Calculated properties

With GGA-PBE, we obtain for HfTiO4 (space group P21) a computed min. direct gap of 2.576 eV.